Calculated properties

We ran PBEsol on CuAl2-type Zr2Rh (-2.25% biaxial strain in the (001) plane) and found that its calculated band gap is 0.00 eV. Experimentally, unstrained Zr2Rh (I4/mcm) has a band gap of 0 eV (a metal, no gap).